Simulation summary

With PBEsol, we obtain for HfZrO₄ (Pc) (under biaxial strain of -0.5% in the (001) plane) a volume per atom of 11.0 A^3/atom. With r2SCAN, we obtain for YAlN₂ (P4/mmm) (same cell size and shape as YScN₂) a calculated minimum direct energy gap of 0.332 eV.